Calculated properties

monoclinic hafnia, Fe-on-Hf substitution (Fe_Hf), overall spin moment 5 μB when the defect charge is -1, 4 μB when it is -2; DD-r2SCAN; configuration-coordinate difference ΔQ between the q = -1 and q = -2 equilibrium geometries 1.60 amu^½ Å; largest atomic displacement between the -1 and -2 charge states 0.15 Å
pair of neutral Mg and Zr atoms in vacuum, lowest-energy electronic solution found; scalar-relativistic r2SCAN; HOMO eigenvalue at an interatomic distance of 0.5 Å -2.64 eV; HOMO eigenvalue at an interatomic distance of 0.6 Å -4.30 eV; HOMO eigenvalue at an interatomic distance of 0.7 Å -4.57 eV; HOMO eigenvalue at an interatomic distance of 0.8 Å -4.38 eV; HOMO eigenvalue at an interatomic distance of 0.9 Å -3.71 eV; HOMO eigenvalue at an interatomic distance of 1 Å -3.67 eV
hydrogenated amorphous silicon carbide (SiC:H) with 42% H (modelled as Si40C44H60), one Ne atom, at one cell's bottleneck, in a ring of 11 Si and 11 C atoms, centred 1.62 Å from the nearest atom of the undisturbed glass, closest contact Ne to H 2.01 Å; PBE0-D3(BJ) on r2SCAN+rVV10 geometries (remark: not checked against measurements; the glass is a bond-switching model); permeation barrier (highest point on the lowest-barrier path through the glass, relative to the free gas) 0.89 eV; diffusion energy barrier ΔE_diff (top of the easiest pathway through the glass, with the lowest-energy site as zero) 0.92 eV
bixbyite indium(III) oxide in Ia-3, Hf-on-In substitution (Hf_In), In site with C2 symmetry, charge state +1, free-carrier scattering neglected, defect concentration 1 × 10²⁰ cm⁻³; PBEsol (partly with r2SCAN force constants) + T-matrix and Boltzmann transport (remark: the same calculation in r2SCAN missed its lab check on dopants that give free carriers; the defect's scattering is probably a little low); 200 K lattice thermal conductivity 20.5 W/(m·K); 400 K lattice thermal conductivity 8.91 W/(m·K); 600 K lattice thermal conductivity 5.95 W/(m·K)
bare NiAl(110), Mo atom (in C5MoO5; bonded to 5 C, and to 2 Ni and 2 Al of the surface) of reacted Mo(CO)6 (split into C5MoO5 (on Al and Ni) and CO (on Ni)), coverage 1.08 per nm²; RPBE ΔSCF on r2SCAN+rVV10 geometries (remark: its lab check passed, but had no case like this; its calibration, in a metal, may not carry over; other products may be lower; less sure for a transition metal in a compound); molybdenum 3d5/2 electron binding energy below the Fermi level after calibration against a single experimental peak 228.25 eV
HBr adsorbed on bare Ru(0001), coverage 0.99 per nm², intact; RPBE (remark: at best metastable, as a reacted form is lower in r2SCAN+rVV10); shortest Br-Ru bond length between adsorbate and surface 2.78 Å
adlayer of atomic I on Si-terminated IrSi(011) (axes b < a < c), supercell area of 1.57 nm²; optB88-vdW//rev-vdW-DF2 (remark: not checked against measurements); average formation energy per adsorbate at a coverage of 0.6 nm⁻², relative to gas-phase I2 -1.46 eV; average formation energy per adsorbate at a coverage of 2.5 nm⁻², relative to gas-phase I2 -1.46 eV; average formation energy per adsorbate at a coverage of 3.8 nm⁻², relative to gas-phase I2 -1.46 eV; average formation energy per adsorbate at a coverage of 5.1 nm⁻², relative to gas-phase I2 -1.47 eV; average formation energy per adsorbate at a coverage of 6.4 nm⁻², relative to gas-phase I2 -1.36 eV; average formation energy per adsorbate at a coverage of 7.6 nm⁻², relative to gas-phase I2 -1.30 eV
gaseous InHF⁺, cation of: fluorohydridoindium; ωB97M-V//ωB97X-D3(BJ); spin degeneracy of the electronic ground state 1
a free-standing (110) film of 7 cation layers cut from tetragonal (P42/nmc) Hf0.5Zr0.5O2, indexed on a 3.6 × 3.6 × 5.2 Å cell, Hf and Zr in alternate planes, bare; r2SCAN+rVV10 (remark: not checked against measurements; the film left that phase as it relaxed, and what it became depends on the search); average cation Bader charge in cation layer 7 (counted from the surface with the higher vacuum level) 2.60 e
amorphous InGaZnO4, Ga atom (bonded to 4 O; 3.67 Å from the defect) at interstitial H (charge -1; as H on metal; nearest metals Zn at 1.7 Å, In at 1.9 Å, Zn at 2.7 Å, In at 2.9 Å and Ga at 3.3 Å); LAK on r2SCAN geometries (remark: such values missed their lab check; a learned potential made the glass; usually not the lowest form at this charge; includes a lasting rearrangement of the glass); ⁷¹Ga quadrupole coupling constant (C_Q) 24.1 MHz
amorphous SiO₂ with 4.1 OH/nm², reaction MoCl5 → MoCl4* + Cl*, surface cell area 1.45 nm²; r2SCAN+rVV10 (remark: one patch of a glass that a learned potential made; the slab has a lower form); d(Cl–Si) of the new bond in the product 2.05 Å
EtSH adsorbed on bare hexagonal La2O3(0001), coverage 0.83 per nm², reacted: split into C2H5S (on La) and H (on O), 1 S-H bond opened; r2SCAN+rVV10 (remark: not checked against measurements; other products may be lower); energy of reactive adsorption from the gas phase, negative for exothermic adsorption -1.29 eV